{"formula": "Mg3Pt2Al", "sg": "Fd-3m", "case": "r2SCAN structure", "xc": "HSE06", "ballistic conductance per unit area across the (001) plane [×10¹⁵ S/m²]": 0.394, "ballistic conductance per unit area across the (110) plane [×10¹⁵ S/m²]": 0.413, "ballistic conductance per unit area across the (111) plane [×10¹⁵ S/m²]": 0.399}
{"formula": "LaRu3B2", "sg": "P6/mmm", "case": "r2SCAN-relaxed structure", "xc": "HSE06", "ballistic conductance per unit area across the (0001) plane [×10¹⁵ S/m²]": 0.790, "ballistic conductance per unit area across the (10-10) plane [×10¹⁵ S/m²]": 0.629, "ballistic conductance per unit area across the (11-20) plane [×10¹⁵ S/m²]": 0.632, "ballistic conductance per unit area across the (10-11) plane [×10¹⁵ S/m²]": 0.779}
{"formula": "Zr5Ni4Al", "sg": "P4/m", "case": "r2SCAN-relaxed structure", "xc": "r2SCAN + spin-orbit coupling", "ballistic conductance per unit area across the (001) plane [×10¹⁵ S/m²]": 0.463, "ballistic conductance per unit area across the (100) plane [×10¹⁵ S/m²]": 0.299, "ballistic conductance per unit area across the (110) plane [×10¹⁵ S/m²]": 0.304, "ballistic conductance per unit area across the (101) plane [×10¹⁵ S/m²]": 0.446, "ballistic conductance per unit area across the (111) plane [×10¹⁵ S/m²]": 0.431}
{"formula": "Y11Ni4In9", "sg": "Cmmm", "case": "r2SCAN structure, axes c < a < b", "xc": "LAK", "ballistic conductance per unit area across the (111) plane [×10¹⁵ S/m²]": 0.387}
{"formula": "La2MgNi2", "sg": "P4/mbm", "case": "r2SCAN-relaxed structure", "xc": "HSE06", "ballistic conductance per unit area across the (001) plane [×10¹⁵ S/m²]": 0.446, "ballistic conductance per unit area across the (100) plane [×10¹⁵ S/m²]": 0.369, "ballistic conductance per unit area across the (110) plane [×10¹⁵ S/m²]": 0.365, "ballistic conductance per unit area across the (101) plane [×10¹⁵ S/m²]": 0.449, "ballistic conductance per unit area across the (111) plane [×10¹⁵ S/m²]": 0.439}
{"formula": "Ca2Pd2Ag", "sg": "Immm", "case": "r2SCAN-optimized geometry with lattice parameters a < b < c", "xc": "r2SCAN", "ballistic conductance per unit area across the (001) plane [×10¹⁵ S/m²]": 0.347, "ballistic conductance per unit area across the (100) plane [×10¹⁵ S/m²]": 0.439, "ballistic conductance per unit area across the (010) plane [×10¹⁵ S/m²]": 0.463, "ballistic conductance per unit area across the (110) plane [×10¹⁵ S/m²]": 0.459, "ballistic conductance per unit area across the (101) plane [×10¹⁵ S/m²]": 0.449, "ballistic conductance per unit area across the (011) plane [×10¹⁵ S/m²]": 0.439}
{"formula": "La2Zn5Pb", "sg": "Cmcm", "case": "r2SCAN structure, axes a < c < b", "xc": "r2SCAN + spin-orbit coupling", "ballistic conductance per unit area across the (111) plane [×10¹⁵ S/m²]": 0.349}
{"formula": "LaZn5", "sg": "P6/mmm", "case": "r2SCAN-relaxed structure", "xc": "PBEsol", "ballistic conductance per unit area across the (0001) plane [×10¹⁵ S/m²]": 0.498, "ballistic conductance per unit area across the (10-10) plane [×10¹⁵ S/m²]": 0.384, "ballistic conductance per unit area across the (11-20) plane [×10¹⁵ S/m²]": 0.393, "ballistic conductance per unit area across the (10-11) plane [×10¹⁵ S/m²]": 0.485}
{"formula": "Zr5Sn3", "sg": "P63/mcm", "case": "r2SCAN-relaxed structure", "xc": "HSE06", "ballistic conductance per unit area across the (0001) plane [×10¹⁵ S/m²]": 0.291, "ballistic conductance per unit area across the (10-10) plane [×10¹⁵ S/m²]": 0.206, "ballistic conductance per unit area across the (11-20) plane [×10¹⁵ S/m²]": 0.210, "ballistic conductance per unit area across the (10-11) plane [×10¹⁵ S/m²]": 0.271}
{"formula": "La2Au", "sg": "Pnma", "case": "structure optimized with r2SCAN, axes chosen so that c > a > b", "xc": "r2SCAN", "ballistic conductance per unit area across the (001) plane [×10¹⁵ S/m²]": 0.251, "ballistic conductance per unit area across the (100) plane [×10¹⁵ S/m²]": 0.384, "ballistic conductance per unit area across the (010) plane [×10¹⁵ S/m²]": 0.406, "ballistic conductance per unit area across the (110) plane [×10¹⁵ S/m²]": 0.417, "ballistic conductance per unit area across the (101) plane [×10¹⁵ S/m²]": 0.348, "ballistic conductance per unit area across the (011) plane [×10¹⁵ S/m²]": 0.387}
{"formula": "beta-LiPb", "sg": "Pm-3m", "xc": "r2SCAN", "remark": "not checked against measurements; the lattice has imaginary phonons at 295 K in one or more functionals", "ballistic conductance per unit area across the (001) plane [×10¹⁵ S/m²]": 0.787, "ballistic conductance per unit area across the (110) plane [×10¹⁵ S/m²]": 0.906, "ballistic conductance per unit area across the (111) plane [×10¹⁵ S/m²]": 0.992, "average Sharvin conductance per unit area over all plane orientations [×10¹⁵ S/m²]": 0.898}
{"formula": "Ti3Rh2In3", "sg": "P-62m", "case": "r2SCAN-relaxed structure", "xc": "r2SCAN", "ballistic conductance per unit area across the (0001) plane [×10¹⁵ S/m²]": 0.379, "ballistic conductance per unit area across the (10-10) plane [×10¹⁵ S/m²]": 0.193, "ballistic conductance per unit area across the (11-20) plane [×10¹⁵ S/m²]": 0.189, "ballistic conductance per unit area across the (10-11) plane [×10¹⁵ S/m²]": 0.354}
{"formula": "Lu5NiPb3", "sg": "P63/mcm", "case": "r2SCAN structure", "xc": "HSE06", "ballistic conductance per unit area across the (0001) plane [×10¹⁵ S/m²]": 0.397, "ballistic conductance per unit area across the (10-10) plane [×10¹⁵ S/m²]": 0.263, "ballistic conductance per unit area across the (11-20) plane [×10¹⁵ S/m²]": 0.263, "ballistic conductance per unit area across the (10-11) plane [×10¹⁵ S/m²]": 0.349}
{"formula": "stumpflite (PtSb)", "case": "r2SCAN-relaxed structure", "xc": "LAK", "ballistic conductance per unit area across the (0001) plane [×10¹⁵ S/m²]": 0.702, "ballistic conductance per unit area across the (10-10) plane [×10¹⁵ S/m²]": 0.653, "ballistic conductance per unit area across the (11-20) plane [×10¹⁵ S/m²]": 0.661, "ballistic conductance per unit area across the (10-11) plane [×10¹⁵ S/m²]": 0.655}
{"formula": "IrGe4", "sg": "P3121", "case": "r2SCAN structure", "xc": "PBEsol", "ballistic conductance per unit area across the (0001) plane [×10¹⁵ S/m²]": 0.280, "ballistic conductance per unit area across the (10-10) plane [×10¹⁵ S/m²]": 0.158, "ballistic conductance per unit area across the (11-20) plane [×10¹⁵ S/m²]": 0.156, "ballistic conductance per unit area across the (10-11) plane [×10¹⁵ S/m²]": 0.211}
{"formula": "Mg3Sn", "sg": "P63/mmc", "case": "r2SCAN-relaxed structure", "xc": "PBEsol", "ballistic conductance per unit area across the (0001) plane [×10¹⁵ S/m²]": 0.756, "ballistic conductance per unit area across the (10-10) plane [×10¹⁵ S/m²]": 0.660, "ballistic conductance per unit area across the (11-20) plane [×10¹⁵ S/m²]": 0.670, "ballistic conductance per unit area across the (10-11) plane [×10¹⁵ S/m²]": 0.721}
{"formula": "CaCu5", "sg": "P6/mmm", "xc": "TASK", "remark": "not checked against measurements", "ballistic conductance per unit area across the (0001) plane [×10¹⁵ S/m²]": 0.942, "ballistic conductance per unit area across the (10-10) plane [×10¹⁵ S/m²]": 0.609, "ballistic conductance per unit area across the (11-20) plane [×10¹⁵ S/m²]": 0.625, "ballistic conductance per unit area across the (10-11) plane [×10¹⁵ S/m²]": 0.855, "average Sharvin conductance per unit area over all plane orientations [×10¹⁵ S/m²]": 0.754}
{"formula": "rock-salt yttrium arsenide", "case": "r2SCAN-relaxed structure", "xc": "PBEsol", "ballistic conductance per unit area across the (001) plane [×10¹⁵ S/m²]": 0.118, "ballistic conductance per unit area across the (110) plane [×10¹⁵ S/m²]": 0.121, "ballistic conductance per unit area across the (111) plane [×10¹⁵ S/m²]": 0.124}
{"formula": "L12 Zr3Al", "case": "r2SCAN-relaxed structure", "xc": "r2SCAN + spin-orbit coupling", "ballistic conductance per unit area across the (001) plane [×10¹⁵ S/m²]": 0.515, "ballistic conductance per unit area across the (110) plane [×10¹⁵ S/m²]": 0.513, "ballistic conductance per unit area across the (111) plane [×10¹⁵ S/m²]": 0.496}
{"formula": "YCoGe2", "sg": "Cmcm", "case": "r2SCAN structure, axes c < a < b", "xc": "PBEsol", "ballistic conductance per unit area across the (111) plane [×10¹⁵ S/m²]": 0.658}
{"formula": "LiIrGa2", "sg": "Fm-3m", "xc": "PBEsol", "remark": "not checked against measurements", "ballistic conductance per unit area across the (001) plane [×10¹⁵ S/m²]": 0.943, "ballistic conductance per unit area across the (110) plane [×10¹⁵ S/m²]": 0.917, "ballistic conductance per unit area across the (111) plane [×10¹⁵ S/m²]": 0.922, "average Sharvin conductance per unit area over all plane orientations [×10¹⁵ S/m²]": 0.929}
{"formula": "Ti3Ni4", "sg": "R-3", "case": "r2SCAN-relaxed structure", "xc": "HSE06", "ballistic conductance per unit area across the (0001) plane [×10¹⁵ S/m²]": 0.522, "ballistic conductance per unit area across the (10-10) plane [×10¹⁵ S/m²]": 0.381, "ballistic conductance per unit area across the (11-20) plane [×10¹⁵ S/m²]": 0.379, "ballistic conductance per unit area across the (10-11) plane [×10¹⁵ S/m²]": 0.494}
{"formula": "SrNi2P4", "sg": "Fddd", "case": "r2SCAN-optimized geometry with lattice parameters a < b < c", "xc": "r2SCAN", "ballistic conductance per unit area across the (001) plane [×10¹⁵ S/m²]": 0.257, "ballistic conductance per unit area across the (100) plane [×10¹⁵ S/m²]": 0.281, "ballistic conductance per unit area across the (010) plane [×10¹⁵ S/m²]": 0.373, "ballistic conductance per unit area across the (110) plane [×10¹⁵ S/m²]": 0.306, "ballistic conductance per unit area across the (101) plane [×10¹⁵ S/m²]": 0.281, "ballistic conductance per unit area across the (011) plane [×10¹⁵ S/m²]": 0.354}
{"formula": "SrRu2Ge2", "sg": "I4/mmm", "case": "r2SCAN-relaxed structure", "xc": "HSE06", "ballistic conductance per unit area across the (001) plane [×10¹⁵ S/m²]": 0.200, "ballistic conductance per unit area across the (100) plane [×10¹⁵ S/m²]": 0.214, "ballistic conductance per unit area across the (110) plane [×10¹⁵ S/m²]": 0.221, "ballistic conductance per unit area across the (101) plane [×10¹⁵ S/m²]": 0.226, "ballistic conductance per unit area across the (111) plane [×10¹⁵ S/m²]": 0.226}